According to HSE06 hybrid DFT, Ga on Al's site next to a vacancy of N in wurtzite AlN in P63mc (charge +2, spin 1/2, about Cs symmetry, nucleus: Al with 3 N at 1.83 to 1.84 Å, 3.39 Å from the atom with the most spin, mean of 2 alike) (remark: the isotropic part lacks core polarization) has a smallest-magnitude principal component of A(²⁷Al) of 29.2 MHz, an intermediate-magnitude principal value of the ²⁷Al hyperfine tensor of 29.5 MHz and a largest-magnitude principal value of the ²⁷Al hyperfine tensor of 61.8 MHz.